Mg2ZrRh4In [P4/mmm] / PET-OMat-S (machine-learned potential) (remark: without LO-TO splitting) / highest phonon wavenumber at q = 0 (without LO–TO splitting): 303 cm⁻¹
Hf2RuCu [Fm-3m], uniaxial [110] strain of +1.6% / PET-OMAD-S (machine-learned potential) (remark: without LO-TO splitting) / highest phonon wavenumber at q = 0 (without LO–TO splitting): 159 cm⁻¹
Ca2CdIn [P4/mmm] / r²SCAN / D_calc: 4.560 g/cc / mean nearest-neighbor separation: 3.308 angstrom / lattice constant a: 3.720 angstrom / c: 8.088 angstrom / Cd-site bond length averaged over the 8 nearest neighbours: 3.297 angstrom
Ti3Al [Pm-3m], on the lattice of Ti3In / PBEsol+DMFT / largest long-lived d-shell local moment in the paramagnetic state: 0.287 μB / largest instantaneous d-shell magnetic moment: 1.687 μB / quasiparticle mass enhancement 1/Z: 1.307
Tl4SbBi3 [P-43m] / rSCAN / electronic density of states near the Fermi level (within about 0.2 eV): 0.162 states/eV per atom
VRuCoSi3 [R3m] / SevenNet-0 (machine-learned potential) / formation energy per atom: -0.35 eV atom⁻¹
FeRuAl4 [Cmmm] / LDA / atomic volume: 12.8 Å^3/atom
Rb3AuI2 [Immm] / GGA-PBEsol / εs: 5.9